formula; space group; case; functional; remark; average outward breathing displacement of the defect's nearest neighbours [angstrom]; maximum atomic displacement in the host lattice [angstrom]
Hg3Zn2SeTe4; Imm2; neutral mercury monovacancy (site 2 of 3), simulation box of 30 atoms; r2SCAN; -; -0.286; 0.308
SrCo4O8; R-3m; neutral oxygen monovacancy (site 1 of 2), simulation box of 26 atoms; r2SCAN; -; 0.026; 0.067
Mn2SnS6; C2/m; neutral sulfur monovacancy (next to 3 Mn), simulation box of 27 atoms; r²SCAN+rVV10; -; 0.152; 0.172
Ga2AlAs2Sb; Pm; neutral arsenic monovacancy (site 2 of 4), simulation box of 24 atoms; r2SCAN; -; -0.079; 0.606
La2AgAu3Sn4; P-4m2; neutral Sn vacancy (site 1 of 3), 30-atom cell; r2SCAN; -; 0.015; 0.168
TiSi2C3; P3m1; neutral silicon-on-carbon antisite defect (next to 4 Si), simulation box of 54 atoms; r2SCAN; -; 0.291; 0.369
RhPd8; I4/mmm; neutral palladium monovacancy (next to 11 Pd and 1 Rh), simulation box of 27 atoms; r2SCAN; -; -0.046; 0.069
V3Au2; I4/mmm; neutral V-on-Au antisite, 25-atom cell; r2SCAN; doubtful; -0.034; 0.059
Hg2Zn6S5Se3; R3m; neutral selenium-on-sulfur antisite defect (site 1 of 5), simulation box of 48 atoms; HSE06; -; 0.099; 0.531
Rh3NiB2; C2/m; neutral boron monovacancy (6-fold site), simulation box of 36 atoms; r2SCAN; -; -0.050; 0.146
Y6Au5Sn; Cmmm; neutral tin-on-gold antisite defect (site 2 of 3), simulation box of 36 atoms; r2SCAN; -; 0.072; 0.093
Ti13Co2; P-1; neutral titanium-on-cobalt antisite defect, simulation box of 30 atoms; r2SCAN; -; 0.130; 0.341